## tetragonal BaTiO3 in P4mm, Rh on Ba's site
r²SCAN with HSE06 band edges results
remark: the perfect host is probably unstable at 0 K; a further charge may be stable
highest stable charge: 3 e
lowest stable charge: -1 e